With DFT-HSE06, we obtain for VSnO2 [R-3m] a magnetic moment of 0.49 μB/atom.
Calculations on Rh4Ni [R-3m] with DFT-r2SCAN yield a magnetic moment of 0.23 μB/atom.